crystal & symmetry & case & method & result \\
\hline
RuO$_{2}$ & C2/m & - & DFT-HSE06 & average DOS within approximately ±0.2 eV of the Fermi level 0.240 states/eV per atom \\
Sn$_{3}$ZrSSe$_{7}$ & Cm & - & GW (G0W0 from r2SCAN) & theoretical minimum direct band gap 1.141 eV \\
La$_{5}$AgS$_{8}$ & I$\bar{4}$ & biaxially strained by +1.6% in the (100) plane, cell otherwise fixed & DFT-HSE06 & theoretical minimum direct band gap 2.827 eV; energy relative to the unstrained structure 5.041 meV/atom; half-trace of the in-plane stress tensor (compression negative) 2.272 GPa \\
Sb$_{4}$S$_{3}$Se$_{3}$ & - & sheet, in-plane ε$_{xx}$ = ε$_{yy}$ = +1% & DFT-r2SCAN & orientationally averaged effective hole mass (harmonic average) 0.389 m_0; energy relative to the unstrained structure 0.851 meV/atom; mean in-plane 2D stress (positive = tensile) 0.402 N/m \\